Al4Sc3 (Immm) was studied in r2SCAN, where its elastic constant (C11) equals 120 GPa, its elastic constant (C12) equals 54.5 GPa, its elastic constant (C13) equals 39.1 GPa, its elastic constant (C22) equals 180 GPa, its elastic constant (C23) equals 42.0 GPa and its elastic constant (C33) equals 190 GPa.
Within r2SCAN, CuGaSSe (Cc) is found to have an elastic constant (C44) of 49.5 GPa, an elastic constant (C55) of 49.3 GPa, an elastic constant (C66) of 22.7 GPa, an elastic constant (C15) of -1.2 GPa, an elastic constant (C25) of 2.2 GPa and an elastic constant (C35) of 0.6 GPa.
Ag2Mg5 (Ibam) was studied in r2SCAN, where its elastic constant (C44) equals 2.8 GPa, its elastic constant (C55) equals 17.6 GPa and its elastic constant (C66) equals 36.8 GPa.
Within r2SCAN, Al8VW2 (C2/m) is found to have an elastic constant (C11) of 291 GPa, an elastic constant (C12) of 91.9 GPa, an elastic constant (C13) of 40.4 GPa, an elastic constant (C22) of 251 GPa, an elastic constant (C23) of 125 GPa and an elastic constant (C33) of 240 GPa.
GeTeSe (P21/m) was studied in r2SCAN+rVV10, where its elastic constant (C11) equals 38.2 GPa, its elastic constant (C12) equals 17.5 GPa, its elastic constant (C13) equals 15.0 GPa, its elastic constant (C22) equals 108 GPa, its elastic constant (C23) equals 10.1 GPa and its elastic constant (C33) equals 31.2 GPa.
Cu3Ni (Pmmn) was studied in r2SCAN, where its elastic constant (C44) equals 63.6 GPa, its elastic constant (C55) equals 48.2 GPa and its elastic constant (C66) equals 56.3 GPa.
Rh3Ru2 (C2/m) was studied in r2SCAN, where its elastic constant (C11) equals 545 GPa, its elastic constant (C12) equals 210 GPa, its elastic constant (C13) equals 155 GPa, its elastic constant (C22) equals 498 GPa, its elastic constant (C23) equals 208 GPa and its elastic constant (C33) equals 542 GPa.
Ag8In2Mg (C2/m) was studied in r2SCAN, where its elastic constant (C11) equals 114 GPa, its elastic constant (C12) equals 86.7 GPa, its elastic constant (C13) equals 56.0 GPa, its elastic constant (C22) equals 96.9 GPa, its elastic constant (C23) equals 86.4 GPa and its elastic constant (C33) equals 126 GPa.
Within r2SCAN, Ba2N4NaRe (P21/m) is found to have an elastic constant (C11) of 130 GPa, an elastic constant (C12) of 37.2 GPa, an elastic constant (C13) of 52.8 GPa, an elastic constant (C22) of 119 GPa, an elastic constant (C23) of 39.6 GPa and an elastic constant (C33) of 70.6 GPa.
Within r2SCAN, Sr2AuN (R-3m) is found to have an elastic constant (C11) of 81.5 GPa, an elastic constant (C12) of 28.9 GPa, an elastic constant (C13) of 31.2 GPa, an elastic constant (C33) of 87.5 GPa, an elastic constant (C44) of 28.7 GPa and an elastic constant (C14) of 9.1 GPa.
Within r2SCAN+U+rVV10, C4H12N2O10P2V2 (P21/c) is found to have an elastic constant (C44) of 38.5 GPa, an elastic constant (C55) of 18.5 GPa, an elastic constant (C66) of 21.9 GPa, an elastic constant (C15) of -12.5 GPa, an elastic constant (C25) of -1.4 GPa and an elastic constant (C35) of -14.0 GPa.
SiSr2Zn2 (C2/m) was studied in r2SCAN, where its elastic constant (C46) equals -1.6 GPa.
Within r2SCAN, BaF6SnZn (P3) is found to have an elastic constant (C15) of 3.5 GPa.
Within r2SCAN, orthorhombic cordierite Al4Mg2O18Si5 is found to have an elastic constant (C11) of 212 GPa, an elastic constant (C12) of 97.6 GPa, an elastic constant (C13) of 98.1 GPa, an elastic constant (C22) of 218 GPa, an elastic constant (C23) of 93.2 GPa and an elastic constant (C33) of 190 GPa.
Within r2SCAN+rVV10, CdCu2GeSe2Te2 (Fmm2) is found to have an elastic constant (C11) of 97.3 GPa, an elastic constant (C12) of 31.9 GPa, an elastic constant (C13) of 50.9 GPa, an elastic constant (C22) of 101 GPa, an elastic constant (C23) of 48.9 GPa and an elastic constant (C33) of 74.9 GPa.
Cu2SbAs (Amm2) was studied in r2SCAN, where its elastic constant (C44) equals 22.5 GPa, its elastic constant (C55) equals 32.4 GPa and its elastic constant (C66) equals 20.2 GPa.
Within r2SCAN+U, Li2BaMnV2O8 (P-3) is found to have an elastic constant (C15) of -5.2 GPa.
Within r2SCAN+U, FO4PV (P-1) is found to have an elastic constant (C45) of 23.9 GPa, an elastic constant (C46) of -4.8 GPa and an elastic constant (C56) of -10.5 GPa.
NiFe2(PO4)2 (P21) was studied in r2SCAN+U, where its elastic constant (C11) equals 169 GPa, its elastic constant (C12) equals 63.7 GPa, its elastic constant (C13) equals 76.2 GPa, its elastic constant (C22) equals 204 GPa, its elastic constant (C23) equals 76.0 GPa and its elastic constant (C33) equals 153 GPa.
NiRhRuTi (Pmmm) was studied in r2SCAN, where its elastic constant (C11) equals 298 GPa, its elastic constant (C12) equals 224 GPa, its elastic constant (C13) equals 206 GPa, its elastic constant (C22) equals 350 GPa, its elastic constant (C23) equals 161 GPa and its elastic constant (C33) equals 367 GPa.
Rh6ScTi (P4/mmm) was studied in r2SCAN, where its elastic constant (C11) equals 323 GPa, its elastic constant (C12) equals 177 GPa, its elastic constant (C13) equals 175 GPa, its elastic constant (C33) equals 320 GPa, its elastic constant (C44) equals 144 GPa and its elastic constant (C66) equals 151 GPa.
ordered Nb2Ge0.5Si0.5C (P-6m2) was studied in r2SCAN, where its elastic constant (C11) equals 306 GPa, its elastic constant (C12) equals 139 GPa, its elastic constant (C13) equals 171 GPa, its elastic constant (C33) equals 328 GPa and its elastic constant (C44) equals 185 GPa.
Within r2SCAN+rVV10, C20H14CdO10 (P-1) is found to have an elastic constant (C11) of 40.3 GPa, an elastic constant (C12) of 13.8 GPa, an elastic constant (C13) of 21.5 GPa, an elastic constant (C22) of 28.8 GPa, an elastic constant (C23) of 8.1 GPa and an elastic constant (C33) of 68.4 GPa.
NaCl-type BaTe was studied in r2SCAN+rVV10, where its elastic constant (C11) equals 79.5 GPa, its elastic constant (C12) equals 8.9 GPa and its elastic constant (C44) equals 11.8 GPa.